DFT results

Compound; Case; Theory; Remark; Result
amorphous SiO2 of low density; reaction Si-O + HCl → Si-Cl + H-O of one molecule with one Si-O bond, at one 1.63 Å bond picked as typical, with the attacked Si bonded to 4 O, and the leaving O to 2 Si at an angle of 127° to the bond; r2SCAN on r2SCAN+rVV10 geometries; "not checked against measurements; the glass is a bond-switching model"; energy of the pre-reaction complex relative to the gas-phase molecule and the bare glass -0.18 eV
N2H4 coadsorbed with acac on Ir(211) (acac preadsorbed at 1.6 nm⁻²); 1.82 nm² cell, acac: acetylacetonate; rev-vdW-DF2; "this method missed its lab check on clean surfaces; the layer rearranges into a higher form than its reference, and a lower one may exist; the layer has a lower arrangement that the search missed; the search may have missed a lower arrangement of the layer; the clean surface's cell may differ in width"; change in adsorption energy relative to the clean surface (positive = weaker binding) -0.06 eV